{"formula": "Mg₂C (dimagnesium carbide)", "sg": "Fm3̄m, cubic", "case": "(001) biaxial strain, ε = -0.75%", "xc": "r2SCAN", "harmonic mean of the directional hole effective masses [m_e]": 0.679, "total energy per atom referenced to zero strain [meV atom⁻¹]": 1.453, "mean in-plane normal stress in the tension-positive convention [GPa]": -2.344}
{"formula": "Lu₃O₄I", "sg": "P4/mmm, tetragonal", "xc": "PET-MAD-S 1.6 (machine-learned potential)", "bulk modulus K [GPa]": 82}
{"formula": "MgLaYAl", "sg": "P4̄3m, cubic", "xc": "MACE-MPA-0 (machine-learned potential)", "aggregate shear-wave velocity VS [km s⁻¹]": 2.511, "θD from elastic constants [K]": 276.3}
{"formula": "Mg₃SnSi₂O₈", "sg": "C2/m, monoclinic", "case": "(100) biaxial strain, ε = -1%", "xc": "HSE06", "maximum first-shell bond length around oxygen [angstrom]": 1.659, "lattice strain perpendicular to the (100) planes [%]": 1.460}
{"formula": "C₄H₁₂Sb₁₀S₈", "sg": "P1̄, triclinic", "case": "external pressure of 2 GPa", "xc": "LDA", "harmonic mean of the directional hole effective masses [m_e]": 1.774}
{"formula": "GeAs₄STe₆", "sg": "P3̄m1, trigonal", "case": "(0001) biaxial strain, ε = +0.5%", "xc": "r²SCAN+rVV10", "lattice strain perpendicular to the (0001) planes [%]": -0.553}
{"formula": "LaReIn5", "sg": "P4/mmm", "xc": "SCAN+rVV10", "DOS within ~0.2 eV of EF [states/eV per atom]": 0.467}
{"formula": "YMnCuAs₂", "sg": "I4̄m2, tetragonal", "case": "constrained to the YMnCuP₂ lattice", "xc": "PBEsol", "magnetic moment per atom [Bohr magnetons per atom]": 0.34}